According to DFT (r2SCAN), LaPdIn<sub>2</sub>Si [I4mm] (strained +1.8% in shear between [001] and [100]) has a DOS within ~0.2 eV of E<sub>F</sub> of 0.282 states/eV per atom, an elastic strain energy of 1.001 meV per atom and a shear stress component of 0.782 GPa.

According to r²SCAN+D3(BJ)-ATM, PtCu3Al [Imm2] (+1.12% shear strain between [001] and [100]) has a DOS within ~0.2 eV of E<sub>F</sub> of 0.296 states/eV per atom.

At the vdW-DF-C09 level, Ti<sub>3</sub>MoAl<sub>2</sub> [P-3m1] (-1.5% [0001] uniaxial strain) (remark: doubtful: the average over energy may be far from the value at the Fermi level itself, and can even change the other way) shows a DOS within ~0.2 eV of E<sub>F</sub> of 0.451 states/eV per atom.

At the vdW-DF-cx level, Ta<sub>3</sub>Cr<sub>2</sub>Mo<sub>4</sub> [P-3m1] shows a DOS within ~0.2 eV of E<sub>F</sub> of 0.597 states/eV per atom.

At the revTPSS level, Hf<sub>2</sub>MoCd [P4/mmm] (keeping the Hf<sub>2</sub>MoIn lattice) shows a DOS within ~0.2 eV of E<sub>F</sub> of 0.764 states/eV per atom and a mean Fermi speed of 3.757 10⁵ m/s.

According to rev-vdW-DF2, 1T''-VTe2 [C2/m] (+1% biaxial strain in the (010) plane) has a DOS within ~0.2 eV of E<sub>F</sub> of 0.595 states/eV per atom, an elastic strain energy of 1.242 meV per atom and a mean in-plane stress σ<sub>∥</sub> (positive = tensile) of 0.817 GPa.

At the DFT (LDA) level, Ga4S3Se2Te [Cm] shows a DOS within ~0.2 eV of E<sub>F</sub> of 0.173 states/eV per atom.

At the DFT (PBEsol) level, NbPt<sub>2</sub>Al [Fm-3m] (keeping the NbRu<sub>2</sub>Al lattice) shows a DOS within ~0.2 eV of E<sub>F</sub> of 0.747 states/eV per atom and a mean Fermi speed of 4.669 10⁵ m/s.

At the DFT (LDA) level, Zr<sub>2</sub>Si [I4/mcm] shows a DOS within ~0.2 eV of E<sub>F</sub> of 0.548 states/eV per atom.

At the optPBE-vdW level, CsTcF<sub>6</sub> [R-3m] (+3% (0001) biaxial strain) (remark: doubtful: the average over energy may be far from the value at the Fermi level itself, and can even change the other way) shows a DOS within ~0.2 eV of E<sub>F</sub> of 1.964 states/eV per atom.

At the vdW-DF2 level, Sc4AlSeS2 [P2/m] shows a DOS within ~0.2 eV of E<sub>F</sub> of 0.494 states/eV per atom.

At the DFT (PBEsol) level, HfTaW<sub>2</sub>C<sub>4</sub> [C2/m] (+0.8% (001) biaxial strain) shows a DOS within ~0.2 eV of E<sub>F</sub> of 0.240 states/eV per atom, an elastic strain energy of 2.914 meV per atom and a mean in-plane stress σ<sub>∥</sub> (positive = tensile) of 5.810 GPa.

At the optB88-vdW level, Ti<sub>3</sub>AuIn<sub>2</sub> [P4/mmm] (+1.5% (001) biaxial strain) shows a DOS within ~0.2 eV of E<sub>F</sub> of 0.926 states/eV per atom.

At the DFT (r2SCAN) level, YZnAl [P6<sub>3</sub>/mmc] (-3.6% (0001) biaxial strain) (remark: doubtful: the average over energy may be far from the value at the Fermi level itself, and can even change the other way) shows a DOS within ~0.2 eV of E<sub>F</sub> of 0.534 states/eV per atom.

According to hybrid DFT (HSE06), La<sub>4</sub>As<sub>2</sub>SSe<sub>2</sub> [C2/m] (+1% [010] uniaxial strain) has a DOS within ~0.2 eV of E<sub>F</sub> of 0.195 states/eV per atom.

According to hybrid DFT (HSE06), a sheet of HfSnTeS<sub>3</sub> has a DOS within ~0.2 eV of E<sub>F</sub> of 0.138 states/eV per atom.

According to vdW-DF2, Ca<sub>2</sub>CoAlO<sub>6</sub> [C2/m] (keeping the Ca<sub>2</sub>IrAlO<sub>6</sub> lattice) has a DOS within ~0.2 eV of E<sub>F</sub> of 0.515 states/eV per atom, a spin polarization near the Fermi level of -98.28 % and a maximum atom-resolved spin moment of 1.090 Bohr magnetons.

At the DFT (PBEsol) level, MoIrCu2Al2 [Fmm2] shows a DOS within ~0.2 eV of E<sub>F</sub> of 0.567 states/eV per atom.

At the mBEEF level, LaY<sub>2</sub>B<sub>6</sub> [R-3m] (+3% (0001) biaxial strain) shows a DOS within ~0.2 eV of E<sub>F</sub> of 0.411 states/eV per atom, an elastic strain energy of 13.88 meV per atom and a mean in-plane stress σ<sub>∥</sub> (positive = tensile) of 4.856 GPa.

At the DFT (r2SCAN) level, PbSiCSn [Pmm2] (remark: doubtful) shows a DOS within ~0.2 eV of E<sub>F</sub> of 0.316 states/eV per atom.

According to DFT (LDA), PdCuAuIn [Pmmm] has a DOS within ~0.2 eV of E<sub>F</sub> of 0.394 states/eV per atom and a mean Fermi speed of 7.263 10⁵ m/s.

At the optB86b-vdW level, UPdSn [P6/mmm] (remark: doubtful: the average over energy may be far from the value at the Fermi level itself, and can even change the other way) shows a DOS within ~0.2 eV of E<sub>F</sub> of 1.801 states/eV per atom.

According to r²SCAN+SOC, TaW<sub>4</sub>Cr<sub>4</sub> [I4/mmm] (-2% (001) biaxial strain) has a DOS within ~0.2 eV of E<sub>F</sub> of 0.479 states/eV per atom.

At the optB88-vdW level, TaTiNb<sub>5</sub>Pd [Immm] shows a DOS within ~0.2 eV of E<sub>F</sub> of 1.296 states/eV per atom.

According to vdW-DF-cx, Ti<sub>2</sub>CSn MAX phase has a DOS within ~0.2 eV of E<sub>F</sub> of 0.469 states/eV per atom.

At the DFT (r2SCAN) level, Fe2Pd3Pt2Ni [Amm2] (-4.5% uniaxial strain along [010], other dimensions held) shows a DOS within ~0.2 eV of E<sub>F</sub> of 0.796 states/eV per atom, a spin polarization near the Fermi level of -51.42 %, a maximum atom-resolved spin moment of 3.182 Bohr magnetons and a longitudinal stress in uniaxial tension (+) or compression (−) of -20.53 GPa.

At the vdW-DF-cx level, 3R-NbS2 [R3m] (at 2 GPa) shows a DOS within ~0.2 eV of E<sub>F</sub> of 0.903 states/eV per atom and a mean Fermi speed of 2.462 10⁵ m/s.

At the WC level, Lu<sub>3</sub>C<sub>2</sub> [P-3m1] shows a DOS within ~0.2 eV of E<sub>F</sub> of 0.492 states/eV per atom.

At the DFT (PBEsol) level, EuPtAl<sub>2</sub> [Cmcm] shows a DOS within ~0.2 eV of E<sub>F</sub> of 1.673 states/eV per atom, a spin polarization near the Fermi level of 71.58 %, a Voigt–Reuss–Hill shear modulus of 39.33 GPa, an aggregate Young's modulus Y (VRH) of 99.13 GPa, a maximum atom-resolved spin moment of 6.710 Bohr magnetons and a ν<sub>H</sub> of 0.260.

According to DFT (PBEsol), MoPd<sub>7</sub> [I4/mmm] (-0.75% (100) biaxial strain) has a DOS within ~0.2 eV of E<sub>F</sub> of 0.916 states/eV per atom, an elastic strain energy of 1.388 meV per atom and a mean in-plane stress σ<sub>∥</sub> (positive = tensile) of -2.061 GPa.

At the r²SCAN+rVV10 level, Sc<sub>4</sub>TiAsTe<sub>2</sub> [P2/m] (remark: not the ground state) shows a DOS within ~0.2 eV of E<sub>F</sub> of 0.535 states/eV per atom, a spin polarization near the Fermi level of -10.86 % and a maximum atom-resolved spin moment of 1.824 Bohr magnetons.

At the SOGGA level, Hf<sub>2</sub>MoSi<sub>2</sub> [C2/m] shows a DOS within ~0.2 eV of E<sub>F</sub> of 0.511 states/eV per atom.